First-principles data

r²SCAN predicts that SrPdFeAs2 (F222) (under uniaxial strain of +2.4% in the [001] direction) has a density of states within about 0.4 eV of the Fermi energy of 0.515 states/eV per atom, a max. atomic spin moment ms of 2.919 μB, an energy relative to the unstrained structure of 1.054 meV atom⁻¹ and a uniaxial tensile stress (negative in compression) of 0.779 GPa.

AM05 predicts that W2O5 (C2/c) ((001) in-plane biaxial strain of -2%) has a density of states within about 0.4 eV of the Fermi energy of 0.296 states/eV per atom, an energy relative to the unstrained structure of 9.417 meV atom⁻¹ and an avg. in-plane stress (+ = tension) of -6.295 GPa.